At the DFT-r2SCAN level, CuNi$_3$ (I4/mmm) shows a Ni–Cu nearest-neighbor distance of 2.47 angstrom and a Ni–Ni nearest-neighbor distance of 2.47 angstrom.

According to r2SCAN+rVV10, CsAgSnBr4 (P21/m) has a tin 5p occupation number per atom of 1.6, a bromine 4p occupation number per atom of 5.5 and an occupied Br 4p band center relative to the valence band maximum of -1.92 eV.